BiCuCr2O8 (I-4m2, tetragonal); HSE; calculated bandgap energy: 1.4 eV